First-principles data

Task: estimate the DFT-LDA result for a neutral vacant S site (site 3 of 4) in GeSb2S4 (R3m) (28-atom supercell, elemental reference states) (remark: doubtful: it includes the strain energy of another functional's geometry).
Answer: energy of formation 2.3 eV

Task: estimate the GGA-PBEsol result for a neutral Co-on-Pt antisite in PtCoO2 (R-3m) (28-atom cell, from the pure elements).
Answer: energy of formation 0.3 eV

Task: estimate the r2SCAN meta-GGA result for a neutral Si-on-Sn antisite in Si3Sn (P-4m2) (under +1.6% of biaxial strain in the (001) plane, 32-atom cell, Si-rich).
Answer: energy of formation 0.4 eV

Task: estimate the PBE+D3(BJ) result for a neutral Li interstitial in SnC (P63mc) (48-atom cell, Sn-rich) (remark: doubtful: it includes the strain energy of another functional's geometry).
Answer: energy of formation 1.1 eV

Q: What does r2SCAN meta-GGA give for a neutral vacant C site (next to 6 Nb) in HfNbAlC (P-3m1) (32-atom supercell, elemental reference states)?
A: The energy of formation is 3.3 eV.

Task: estimate the PET-OMAD-S (machine-learned potential) result for a neutral W-on-Si antisite (site 2 of 3) in HfWSn2Si4O16 (P-4m2) (24-atom cell, from the pure elements).
Answer: energy of formation 5.2 eV

Q: What does GGA-PBE give for a neutral vacant Ge site in ordered Ge1.5Si1.5N4 (P-6) (28-atom supercell, elemental reference states) (remark: doubtful: it includes the strain energy of another functional's geometry)?
A: The energy of formation is 8.2 eV.

Task: estimate the SevenNet-l3i5 (machine-learned potential) result for the neutral H interstitial in platinum (Pt) (I4/mmm) (referenced to the elemental phases, 27 atoms per supercell, biaxial ε∥ = -1% in (001)).
Answer: energy of formation 1.2 eV

Task: estimate the MACE-MPA-0+D3(BJ) (machine-learned potential) result for a neutral vacant Nb site in La3NbO7 (Cmcm) (44-atom supercell, elemental reference states).
Answer: energy of formation 15.7 eV

Task: estimate the GGA-PBE result for a neutral Mg-on-Sn antisite defect (site 1 of 2) in ordered Mg0.5Cd0.5SnO3 (R3) (40-atom supercell, elemental reference states).
Answer: energy of formation 1.8 eV

Task: estimate the GGA-PBE result for a neutral Ni vacancy (site 3 of 3) in PtNi3Si4 (Pm) (32-atom cell, from the pure elements).
Answer: energy of formation 1.8 eV

Task: estimate the GGA-PBE result for a neutral vacant In site in indium antimonide (InSb) (Sb-rich limit, 32-atom supercell).
Answer: energy of formation 1.7 eV

Task: estimate the GGA-PBEsol result for a neutral vacant O site in BaNb3O6 (Cm) (30-atom supercell, elemental reference states).
Answer: energy of formation 5.2 eV

Task: estimate the GGA-PBE result for a neutral Ge-on-Sn antisite defect (next to 4 Ge) in ordered Sn0.25Ge0.625Si0.125 (R3m) (32-atom supercell, elemental reference states).
Answer: energy of formation -0.1 eV

Q: What does GGA-PBE give for a neutral vacant Al site in ordered Al0.75In0.25 (R-3m) (In-rich chemical potentials, 36 atoms per supercell, biaxial ε∥ = -1.5% in (111)) (remark: doubtful)?
A: The energy of formation is 0.1 eV.

Q: What does GGA-PBE give for a neutral B-on-P antisite defect in AlBNP (P3m1) (36-atom supercell, -1% in-plane biaxial strain, (0001)-oriented in the ordered crystal's frame, pure-element reservoirs)?
A: The energy of formation is 2.7 eV.

Task: estimate the DFT-LDA result for a neutral vacant As site (4-fold site) in CsRb4Ca2As3 (I4/mmm) (30-atom supercell, elemental reference states) (remark: doubtful: it includes the strain energy of another functional's geometry).
Answer: energy of formation 4.3 eV

Q: What does MACE-MPA-0 (machine-learned potential) give for a neutral vacant Cd site in cadmium sulfide (CdS) (I-4m2) (Cd-rich chemical potentials, 32 atoms per supercell, biaxial ε∥ = +2% in (001))?
A: The energy of formation is 2.6 eV.

Task: estimate the PET-OMat-S (machine-learned potential) result for a neutral I vacancy (site 1 of 4) in PbCdI4 (P3m1) (24-atom cell, from the pure elements) (remark: doubtful: it includes the strain energy of another functional's geometry).
Answer: energy of formation 1.8 eV

Task: estimate the optB86b-vdW result for a neutral vacant As site (site 5 of 6) in ordered Ga0.5Al0.5As (P3m1) (36-atom supercell, elemental reference states) (remark: doubtful: it includes the strain energy of another functional's geometry).
Answer: energy of formation 2.9 eV

Task: estimate the GGA-PBEsol result for a neutral Ta vacancy in Ta4GeC3 (P-43m) (64-atom cell, from the pure elements) (remark: doubtful: it includes the strain energy of another functional's geometry).
Answer: energy of formation 3.9 eV

Task: estimate the PET-MAD-S 1.6 (machine-learned potential) result for a neutral vacant Ti site in ThTiB4 (Cmmm) (24-atom supercell, elemental reference states).
Answer: energy of formation 3.4 eV

Q: What does PBE+rVV10L give for a neutral vacant O site (3-fold site) in BaPbZr2O6 (Amm2) (30-atom supercell, elemental reference states) (remark: doubtful: it includes the strain energy of another functional's geometry)?
A: The energy of formation is 5.1 eV.

Task: estimate the PET-OMat-S (machine-learned potential) result for a neutral vacant W site in NbWS2Se2 (P-6m2) (24-atom supercell, elemental reference states) (remark: doubtful: it includes the strain energy of another functional's geometry).
Answer: energy of formation 4.5 eV

Q: What does r2SCAN meta-GGA give for a neutral vacant Sn site (site 3 of 3) in ordered Sn0.5Si0.5C (P3m1) (36-atom supercell, elemental reference states) (remark: doubtful: it includes the strain energy of another functional's geometry)?
A: The energy of formation is 5.1 eV.

Q: What does GGA-PBEsol give for a neutral vacant Te site (site 1 of 3) in Cd2Zn4S3Te3 (Cm) (36-atom supercell, elemental reference states) (remark: doubtful: it includes the strain energy of another functional's geometry)?
A: The energy of formation is 2.7 eV.

Task: estimate the DFT-LDA result for a neutral P vacancy in In3NPAs (P3m1) (24-atom cell, from the pure elements).
Answer: energy of formation 1.7 eV

Q: What does GGA-PBEsol give for a neutral vacant Pt site in MnFePtNi (P4mm) (32-atom supercell, elemental reference states)?
A: The energy of formation is 2.5 eV.

Task: estimate the r2SCAN meta-GGA result for a neutral Cu vacancy in a sheet of CuCdAsBr (36-atom cell, from the pure elements) (remark: doubtful: it includes the strain energy of another functional's geometry).
Answer: energy of formation 0.4 eV

Task: estimate the PET-OMAD-S (machine-learned potential) result for a neutral vacant Pd site in PdPb2 (I4/mcm) (Pb-rich limit, 24-atom supercell).
Answer: energy of formation 0.0 eV

Q: What does r2SCAN meta-GGA give for a neutral vacant P site in chalcopyrite magnesium silicon phosphide (I-42d) (32-atom supercell, elemental reference states) (remark: doubtful: it includes the strain energy of another functional's geometry)?
A: The energy of formation is 3.4 eV.

Q: What does GGA-PBE give for a neutral C interstitial in Ge7C (P-43m) (32-atom cell, C-rich)?
A: The energy of formation is 2.2 eV.